Calculated properties

compound	functional	shear modulus of elasticity [GPa]	Young's modulus (Y) [GPa]
rutile-type IrO₂	DFT (r2SCAN)	109	290